Computed values

rev-vdW-DF2 predicts that an atomic O overlayer on IrSi(011) with Si termination (b < a < c, O coverage 10.2 nm⁻²) (remark: this method missed its lab check on pure metals; the layer reconstructs the surface, and other reconstructions may be lower) has a mean adsorption energy per O atom, O taken from gaseous H2O minus H2, negative if exothermic of -0.63 eV.